Simulation summary

r2SCAN+rVV10 run on triclinic C₁₀H₉NO₃S (#2) finished: m_e* at 3° from b = 5.3 m0, CB effective mass m_e* at 18° from the a* direction = 45 m0
r2SCAN+rVV10 run on monoclinic Na₃Nd₂PrTe₆ (#12) finished: m_e* along b = 0.39 m0, m_e*[100] = 0.39 m0, electron effective mass perpendicular to the ab plane = 0.55 m0
r2SCAN+rVV10 run on YPSe2S2 (P-1) finished: effective electron mass at 15° to the [11̄0] direction = 0.68 m0, effective electron mass at 19° to the [111̄] direction = 0.89 m0, effective mass m_n* for electrons 23° away from the c axis = 2.4 m0
r2SCAN+U run on trigonal CeMnO₈P₂ (#164) finished: m_e* (∥ ab) = 27 m0